Simulation summary

| crystal | system | functional | remark | kB T² d ln k_des/dT for molecular desorption at 250 °C [eV] | common logarithm of k_des in s⁻¹ for the molecularly adsorbed species leaving intact at 150 °C | common logarithm of k_des in s⁻¹ for the molecularly adsorbed species leaving intact at 250 °C | common logarithm of k_des in s⁻¹ for the molecularly adsorbed species leaving intact at 350 °C |
|---|---|---|---|---|---|---|---|
| amorphous HfO₂ surface with an OH density of 6.7 nm⁻² | (cyclopentadienyl)trimethoxohafnium adsorbed on a full inhibitor layer of butanethiol (bound by BuSH + OH* → C4H9S* + H2O; 3.3 per nm²), less one molecule per cell,, A = 1.19 nm² per cell | transition-state theory on ωB97M-V//r2SCAN+rVV10 | not checked against measurements; one patch of a glass that a learned potential made; with estimated vibrations | 1.72 | 1.3 | 5.3 | 7.9 |